First-principles data

r2SCAN+rVV10 gives Rb2PtS2 (Immm) (absolute temperature 300 K) a lattice thermal conductivity of 4.0 W/(m K), an isotopically pure lattice thermal conductivity of 4.1 W/(m K), a lattice thermal conductivity in 100 nm grains of 2.9 W/(m K), a lattice thermal diffusivity of 2.7 mm²/s, an isochoric heat capacity of 1.51 MJ/(m³ K) and a heat capacity weighted anharmonic linewidth percent of frequency of 1.9.